First-principles data

When CsRb4H5 (Immm) is calculated with r²SCAN, the bandgap (r2SCAN, SOC not included) is 3.01 eV.